DFT results

According to GGA-PBE, SrMgH4 (P4/mmm) has an average volume per atom of 12.6 Å^3/atom.

At the r²SCAN+rVV10 level, Pd₂TeSe₃ (Pc) (under biaxial strain of -3% in the (001) plane) shows a calculated E_gap of 0.00 eV.